{"formula": "MnRu5Ga4", "sg": "P4/mmm, #123", "xc": "r2SCAN meta-GGA", "shear elastic modulus [GPa]": 111, "E-modulus [GPa]": 285}
{"formula": "Tm3Cu3Sb4", "sg": "I-43d, #220", "xc": "G0W0 with the Wannier-Mott model (from r2SCAN)", "remark": "with the binding by the Wannier-Mott model; 4f levels left out", "calculated optical bandgap at the G0W0/BSE level [eV]": 0.78, "lowest direct exciton energy (G0W0+BSE) [eV]": 0.82}
{"formula": "tetraarsenic tetraselenide (As4Se4)", "sg": "P2_1/c, #14", "xc": "G₀W₀@r2SCAN, before the exciton", "calculated G0W0 band gap without excitonic effects [eV]": 1.67}
{"formula": "Zr3O", "sg": "P6_322, #182", "xc": "a learned potential, on slabs that it relaxed and DFT didn't", "area-weighted surface energy of the Wulff shape (MLIP-relaxed slabs, no DFT relaxation) [J/m²]": 2.09, "surface area share of the dominant form in the equilibrium morphology (slabs relaxed by ML potential, not DFT) [%]": 55.8, "Wulff shape flatness (MLIP-relaxed slabs, no DFT relaxation)": 1, "Wulff shape elongation (MLIP-relaxed slabs, no DFT relaxation)": 1.05, "Wulff shape sphericity (MLIP-relaxed slabs, no DFT relaxation)": 0.96}